{"formula": "amorphous In-Zn mixed oxide with a molar In-to-Zn ratio of 1:1", "case": "O atom (bonded to 3 In and 1 Zn; 3.36 Å from the defect) at an O vacancy (charge 0; the missing O was bonded to 3 In; nearest metals In at 2.0 Å, In at 2.3 Å, In at 2.6 Å, Zn at 3.2 Å and Zn at 3.3 Å)", "xc": "HSE06 on r²SCAN geometries", "remark": "such values missed their lab check; a learned potential made the glass; it may ionize in a larger cell", "quadrupole coupling C_Q of ¹⁷O [MHz]": 1.65}
{"formula": "gas-phase proton-transfer reaction TiCl3F + HF → TiCl2F2 + HCl", "xc": "CCSD(T)//ωB97X-D3(BJ)", "remark": "the same calculation in ωB97M-V missed its lab check on transition metals' reaction enthalpies", "reaction enthalpy at 298 K [kJ/mol]": -18.2}
{"formula": "amorphous In-Ga mixed oxide with a molar In-to-Ga ratio of 2:1", "case": "In atom (bonded to 5 O; to 6 O without the defect; 2.35 Å from the defect) at an O vacancy holding one H (charge -1; as H on metal; the missing O was bonded to 2 In and 1 Ga; nearest metals Ga at 1.9 Å, In at 2.1 Å, In at 2.3 Å, In at 3.2 Å and Ga at 3.3 Å)", "xc": "DFT-r2SCAN", "remark": "not checked against measurements; a learned potential made the glass; metals trap two of the electrons, and in HSE06 such forms are almost never as stable as charge +1; without the cell's charged background, about 0.2 eV higher per unit of positive charge; with the core hole its sign may differ", "initial-state In 1s binding-energy shift (relative to its element's mean in the defect-free film) [eV]": -0.02, "initial-state In 1s binding-energy shift (relative to the same atom without the defect) [eV]": 0.55}
{"formula": "solid Mo(C5H5)(allyl)(CO)2", "case": "molecular crystal, space group P21/c, 8 formula units per primitive cell, hypothetical packing copied from the Cr analogue, an ordered model of a disordered crystal", "xc": "PBE0-D4//rev-vdW-DF2", "remark": "the same calculation in rev-vdW-DF2 missed its lab check on differences between like compounds", "sublimation enthalpy at 298 K [kJ/mol]": 79.7}
{"formula": "the reaction Al(CH3)* → Al* + CH3* on Al/Ru-terminated RuAl(110)", "xc": "optB88-vdW//rev-vdW-DF2", "remark": "the same calculation in rev-vdW-DF2 missed its lab check", "activation barrier from the adsorbed reactant [eV]": 0.94}
{"formula": "the reaction PtO(Cp)* → PtO* + (Cp)* on Pt(111)", "xc": "RPBE//rev-vdW-DF2", "remark": "this method puts whole depositions too far uphill; an adsorbate's ring lies on the surface, and has nearly left its metal", "reaction energy (each species adsorbed separately) [eV]": -0.60}
{"formula": "a-Ta2O5", "case": "one Kr atom, at one cell's bottleneck, in a ring of 6 Ta and 6 O atoms, centred 1.67 Å from the nearest atom of the undisturbed glass, closest contact Kr to O 2.55 Å", "xc": "transition-state theory on r²SCAN+rVV10", "remark": "not checked against measurements; a learned potential made the glass; bonds of the glass change; the energy may include a settling of the glass; uncertain by an order of magnitude or more; a real film may be far more permeable", "log10 of the permeability in mol/(m s Pa) (that cell's, dilute gas, 25 °C)": -72.9, "log10 of the permeability in mol/(m s Pa) (that cell's, dilute gas, 200 °C)": -51.3, "log10 of the permeability in mol/(m s Pa) (that cell's, dilute gas, 400 °C)": -40.4}
{"formula": "polar orthorhombic (Pca21) Hf0.5Zr0.5O2 with Sn on 6.25% of the cation sites", "case": "clamped to the polar phase's (001) plane at -2% biaxial strain, in its own lowest orientation, one quasi-random Hf15Zr15Sn2O64 cell", "xc": "r²SCAN+rVV10", "mean Bader charge of Sn [e]": 2.60, "mean Bader charge of Hf [e]": 2.73, "mean Bader charge of Zr [e]": 2.69, "mean Bader charge of O [e]": -1.35}